DFT results

We ran rVV10 on In₂CdGa₅Se₆S₂ [Cm, monoclinic] (intermediate pair configuration) and found that its theoretical E_gap (HOMO-LUMO) is 0.000 eV.
We ran DFT (r2SCAN) on Ba₅Sr₂Au₂ [P3̄m1, trigonal] and found that its unit-cell edge length a is 4.585 Å and its cell parameter along the c axis is 26.21 Å.
We ran DD-r2SCANH on a neutral missing lanthanum atom (site 1 of 3) in La₃LuO₆ [Pm, monoclinic] (30 atoms per supercell) and found that its theoretical E_gap (HOMO-LUMO) is 3.153 eV, its total spin magnetic moment of the cell is 1 μ_B and its largest atomic spin magnetic moment is 0.605 μ_B.
When SrRhCoSi₂ (100) [I4̄m2, tetragonal] (film thickness 8.0 Å) is calculated with BLYP, the density of states within about 0.2 eV of the Fermi energy is 0.536 states/eV per atom.